First-principles data

Q: What does RPBE give for S substituting for Co at the coincidence interface of B20 CoSi(001) with bcc Ta(110) (one solute atom per 1.15 nm², matched at 6:15 surface cells, rotated by 1°, Ta strained by 2.7% and -3.2%) (remark: not checked against measurements; an idealized interface, with no sites tried inside the Ta; a lower, rearranged form isn't counted; the interface was relaxed in a higher electronic state; the solute relaxes over 1 Å off that site)?
A: The min E_seg vs. substitutional solute in bulk CoSi (E_seg < 0: segregation favored) is -3.92 eV.

Q: What does r2SCAN+rVV10 give for the etch step *Ni + *Br → NiBr(g) (the Ni is an adatom, and takes Br from the terrace) on Ni(111) with 1.2 Br per nm² on its terrace (0.83 nm² cell) (remark: not checked against measurements)?
A: The kinetic barrier is 0.20 eV and the energy barrier of the back reaction from the adsorbed products is 0.20 eV.

Q: What does r2SCAN meta-GGA give for a Ga atom (bonded to 4 O; 1.89 Å from the defect) at an O vacancy (charge +2; the missing O was bonded to 3 Ga; nearest metals Ga at 1.8 Å, Ga at 1.9 Å, Ga at 3.3 Å, Ga at 3.5 Å and Ga at 3.6 Å) in indium gallium oxide (amorphous, 1 In per 5 Ga) (remark: such values missed their lab check; a learned potential made the glass; includes a lasting rearrangement of the glass)?
A: The nuclear quadrupole coupling constant C_Q of ⁷¹Ga is -17.9 MHz and the quadrupolar asymmetry parameter η_Q is 0.72.

Q: What does r2SCAN meta-GGA give for a Zn atom (bonded to 4 O at 1.94 to 2.02 Å) in amorphous In-Ga-Zn oxide (In:Ga:Zn = 2:1:3) (defect-free, quenched sample 5) (remark: such values missed their lab check; a learned potential made the glass)?
A: The ⁶⁷Zn NMR quadrupolar coupling parameter C_Q is -19.0 MHz and the quadrupolar asymmetry parameter η_Q is 0.54.

Q: What does LAK on r2SCAN geometries give for a Zn atom (bonded to 5 O; 2.48 Å from the defect) at an O vacancy (charge 0; the missing O was bonded to 1 In, 2 Ga and 1 Zn; nearest metals Ga at 1.8 Å, In at 1.8 Å, Zn at 2.5 Å, Ga at 2.5 Å and Ga at 3.5 Å) in a-InGaZnO (In:Ga:Zn = 3:2:1) (remark: such values missed their lab check; a learned potential made the glass)?
A: The ⁶⁷Zn NMR quadrupolar coupling parameter C_Q is 27.0 MHz.

Q: What does r2SCAN with HSE06 band edges give for iron on the zirconium site in ordered PbZr₀.₅Ti₀.₅O₃ (R3m, No. 160) (remark: less sure for a partly filled d or f shell; the host's gap is unsure; this method missed its lab check)?
A: The (+/-) defect level above the top of the valence band is 0.97 eV, the (+/-) defect level below the bottom of the conduction band is 2.91 eV, the (-/2-) defect level above the top of the valence band is 2.67 eV and the (-/2-) defect level below the bottom of the conduction band is 1.21 eV.

Task: estimate the r2SCAN meta-GGA result for vanadium (V, which isn't a vacancy) on Mg's site in MgO (Fm-3m) (net spin 0 μB at charge +3 and 1 μB at charge +2) (remark: such values missed their lab check).
Answer: reorganization energy in charge state +3, from the optimized geometry of charge state +2 0.98 eV, S_HR in charge state +3, from the geometry of charge state +2 13, effective phonon frequency ħΩ for charge state +3 in the +3/+2 configuration coordinate diagram 69 meV, reorganization energy in charge state +2, from the optimized geometry of charge state +3 1.02 eV, S_HR in charge state +2, from the geometry of charge state +3 13 and effective phonon frequency ħΩ for charge state +2 in the +3/+2 configuration coordinate diagram 68 meV

Q: What does r2SCAN molecular dynamics give for the recoil ejection of SiBr from the surface of Br-modified (100) Si (2×1 reconstruction, starting termination of one H per dimer atom, 5.1 Br-for-H substitutions per nm²) (17.54 eV center-of-mass recoil of SiBr along the outward normal, with its Si atom 2.08 Å below the highest atom and 3 Si-Si bonds to the substrate, cell area 1.18 nm², T = 0 K, one trajectory)?
A: The maximum retarding force on the recoiling SiBr fragment is 4.72 eV/Å, the Δz(SiBr) at peak force is 1.20 Å, the SiBr desorption angle, measured from the normal as it comes clear is 5 °, the E_∥ of SiBr as it clears the surface is 0.05 eV, the internal kinetic energy of SiBr at the moment of escape is 0.13 eV and the kinetic energy of the substrate when the SiBr group clears the surface is 0.53 eV.

Q: What does r2SCAN+rVV10 give for Be-substituted polar orthorhombic Hf₀.₅Zr₀.₅O₂ with Be on 3.12% of cation sites and 1.56% of the O sites vacant to compensate it (Zr₁₆Hf₁₅BeO₆₃ SQS supercell, one configuration, matched to the polar phase's (001) plane at -2% biaxial strain, own lowest-energy orientation)?
A: The cell volume normalized per cation site is 33.42 Å³ and the average biaxial film stress σ_f (compressive negative) is -1.5 GPa.

Task: estimate the DD-r2SCAN result for As on Ge's site next to Sb on Ge's site in rutile GeO2 (P42/mnm) (in its lowest form at each charge) (remark: the pair may not be bound; not checked against measurements).
Answer: ΔV_rel (q = +2, E_F = E_V) 6.2 Å³, relaxation volume for q = +2, E_F at the CBM 22.9 Å³, dE_f/dε_∥ ((001) biaxial strain, tension positive, charge state +2, E_F = E_VBM) -122 meV/% and dE_f/dε (uniaxial stress ∥ [100], tensile ε > 0, q = +2, E_F = E_VBM) -32 meV/%

Task: estimate the HSE06 (relaxed in HSE06) result for Cl at an interstitial site in amorphous In-Ga-Zn oxide (In:Ga:Zn = 1:1:2 at. ratio) (per-site values, averaged) (remark: a learned potential made the glass; not checked against measurements; a lower hop is often missed; one hop doesn't show how mobile it is).
Answer: lowest single-hop migration barrier of Cl, charge -1 1.52 eV

Q: What does transition-state theory on HSE06//r2SCAN+rVV10 with r2SCAN+rVV10's prefactor give for an isolated Zn atom on the clean (101̄0) surface of wurtzite-phase ZnO (remark: the same calculation in r2SCAN+rVV10 missed its lab check on barriers)?
A: The hopping rate per path in the second easiest direction at 25 °C is 490 s⁻¹, the hopping rate per path in the second easiest direction at 100 °C is 51000 s⁻¹, the hopping rate per path in the second easiest direction at 250 °C is 1e+07 s⁻¹ and the hopping rate per path in the second easiest direction at 400 °C is 2e+08 s⁻¹.

Task: estimate the PBEsol ΔSCF on HSE06 geometries result for an O atom (bonded to 1 H at 0.98 Å and 2 Hf at 2.17 to 2.26 Å; bonded to the added H; 2.1 Å into the amorphous HfO2 from the interface) at interstitial H (charge +1; 1.9 Å into the amorphous HfO2 from the interface) in a stack of a-HfO₂-coated a-Al₂O₃ (remark: atoms' shifts narrowly missed their lab check; one small model of the interface; includes a wider rearrangement of the stack).
Answer: O 1s core-level shift relative to the same atom in the defect-free structure 1.52 eV, initial-state O 1s binding energy shift relative to the same atom in the defect-free structure 0.79 eV and core-hole screening contribution to the O 1s shift with respect to the same atom in the absence of the defect 0.73 eV

Task: estimate the r2SCAN on r2SCAN+rVV10 geometries result for a Co atom (in C12H10Co2O6; bonded to 4 C and Co, and to O of the surface) of reacted dicobalt hexacarbonyl tert-butylacetylene (rearranged) on hydroxylated m-ZrO₂(1̄11) at a bridging OH coverage of 4.5 nm⁻² (adsorbed at an areal density of 0.75/nm²) (remark: other products may be lower).
Answer: ground-state q_Bader(Co) 0.75 e, atoms-in-molecules (AIM) charge on Co with the core vacancy present and its charge counted 0.57 e and screening electrons gained by the adsorbate with the core hole (Bader count, which overstates charge transfer) 0.18

Task: estimate the DFT-LDA result for layered hexagonal (held flat) GaN with Zn on 12.5% of the cation sites and W on 4.17% of the cation sites (stress-free, one quasi-random Ga40Zn6W2N48 cell) (remark: not checked against measurements).
Answer: energy above the wurtzite phase 361.5 meV per formula unit

Task: estimate the r2SCAN meta-GGA result for an extra Y atom in amorphous TiO2 (charge +3, mean over cells' lowest sites) (remark: a learned potential made the glass).
Answer: net atomic charge of Y from Bader analysis 2.32 e and total spin magnetic moment 0.0 μB